r2SCAN predicts that an O atom (bonded to 4 In; 3.32 Å from the defect) at interstitial H (charge +1; as a hydroxyl; nearest metals Ga at 2.4 Å, In at 2.6 Å, In at 2.6 Å, In at 2.9 Å and Ga at 3.2 Å) in amorphous mixed oxide of indium, gallium and zinc in the atomic proportions 4:1:1 (remark: such values missed their lab check; a learned potential made the glass) has a ¹⁷O quadrupolar coupling constant C_Q of -2.32 MHz and a quadrupolar asymmetry parameter η_Q of 0.38.
LAK on r2SCAN geometries predicts that an O atom (bonded to 2 In and 1 Ga at 1.80 to 2.15 Å) in amorphous In-Ga-Zn oxide (In:Ga:Zn = 1:2:1) (defect-free, quenched sample 1) (remark: such values missed their lab check; a learned potential made the glass) has a ¹⁷O quadrupolar coupling constant C_Q of 5.08 MHz.